First-principles data

At the rev-vdW-DF2 level, a parallel bilayer of boron phosphide on MoS2 midway between AbA Bc and AbA Ca stacking (registry given bottom first, anions in caps, strained to a shared lattice constant a) (remark: not checked against measurements; sensitive to the choice of valence shells) shows an energy relative to AbA Bc stacking of 26.96 meV per unit cell and a spacing of the atomic planes bounding the van der Waals gap of 3.435 Å.
At the r²SCAN+rVV10 level, a parallel bilayer of boron phosphide on WS2 midway between AbA Bc and AbA Ca stacking (registry given bottom first, anions in caps, strained to a shared lattice constant a) (remark: not checked against measurements) shows an energy relative to AbA Bc stacking of 24.42 meV per unit cell, a spacing of the atomic planes bounding the van der Waals gap of 3.548 Å and an electrostatic potential jump from the vacuum below to the vacuum above of 122.4 mV.